Ba1 Co1 Pu1 S3 (Cmcm)
functional: r²SCAN
electrons per atom (filled shells, Ba 5p): 6.0
band centre from the Fermi level (filled shells, Ba 5p): -13.78 eV
electrons per atom (filled shells, Co 3d): 7.7
band centre from the Fermi level (filled shells, Co 3d): -2.17 eV
electrons per atom (filled shells, Pu 6d): 2.3
electrons per atom (filled shells, Pu 5f): 5.4

Au9 In2 Zn1 (P-1)
functional: r²SCAN
volume: 19.0 Å³ per atom

C6H4Br2S (P2_1/c)
functional: r2SCAN+rVV10
electron density of states mass: 8.4 m_e
effective density of conduction states at 300 K: 6.1e+20 per cm³
distance to the next conduction band: 0.00 eV
hole mass: 2.6 m_e
hole density of states mass: 5.0 m_e
effective density of valence states at 300 K: 2.8e+20 per cm³

Cr8 Mn1 Se16 Zn3 (R3m)
functional: r2SCAN shifted to the HSE06 gap
refractive index at long wavelengths: 3.03
electronic permittivity: 9.16
refractive index at 589 nm: 3.79
birefringence at long wavelengths: 0.001
birefringence at 589 nm: 0.002
onset of direct absorption at 1 per μm: 1.84 eV

Ni1 O6 Sr2 Zr1 (Fm-3m)
functional: r2SCAN+U
electrons per atom (filled shells, Ni 3d): 7.9
band centre from the valence band top (filled shells, Ni 3d): -4.14 eV
electrons per atom (filled shells, Zr 4d): 1.9
band centre from the valence band top (filled shells, Zr 4d): -3.27 eV
electrons per atom (filled shells, O 2p): 5.0
band centre from the valence band top (filled shells, O 2p): -2.23 eV

Nb3 Ti2 Zn2 (C2/m)
functional: r²SCAN
log moment slope with log volume: 2.38
hydrostatic bulk modulus: 131 GPa

Sr3Pt8Ga (R3m)
functional: r²SCAN
reflectance (450 nm): 52 %
reflectance (550 nm): 56 %
reflectance (633 nm): 55 %
reflectance (650 nm): 55 %

Cu1 Rh2 Zn1 (P4/mmm)
functional: r²SCAN
field gradient Vzz (Zn): -0.04 ×10²¹ V/m²

WNi6Pt5 (Immm)
functional: r²SCAN
electrons per atom (filled shells, W 5d): 4.9
band centre from the Fermi level (filled shells, W 5d): -3.68 eV
electrons per atom (filled shells, Ni 3d): 8.8
band centre from the Fermi level (filled shells, Ni 3d): -1.89 eV
electrons per atom (filled shells, Pt 5d): 9.0
band centre from the Fermi level (filled shells, Pt 5d): -3.83 eV

Ga4 Ir3 La2 Pt1 (P-4m2)
functional: r²SCAN
elastic constant (C11): 189 GPa
elastic constant (C12): 109 GPa
elastic constant (C13): 121 GPa
elastic constant (C33): 199 GPa
elastic constant (C44): 44.0 GPa
elastic constant (C66): 34.5 GPa

Co2 Ni1 Te4 (C2/m)
functional: r²SCAN
bulk modulus: 72 GPa

Cs2CeAcS4 (P2/m)
functional: r2SCAN+rVV10
site moments (Ce): 1.00 μB

MgHf2O5 (Cmcm)
functional: r²SCAN
electron density of states mass: 0.64 m_e
effective density of conduction states at 300 K: 1.3e+19 per cm³
distance to the next conduction band: 0.17 eV
hole mass: 1.3 m_e
hole density of states mass: 3.1 m_e
effective density of valence states at 300 K: 1.3e+20 per cm³

Bi2 Pt1 Sr3 (Pnma)
functional: r2SCAN+rVV10
calculated band gap: 0.00 eV

Cu2 In7 La3 (R-3m)
functional: r²SCAN
field gradient Vzz (Cu): -0.20 ×10²¹ V/m²
field gradient's asymmetry (Cu): 0.00
quadrupole coupling size (Cu): 1.06 MHz
highest NQR line (Cu): 0.528 MHz

Bi6 Ca5 Sr1 (P2/m)
functional: r2SCAN+rVV10
reflectance (450 nm): 31 %
reflectance (550 nm): 47 %
reflectance (633 nm): 55 %
reflectance (650 nm): 55 %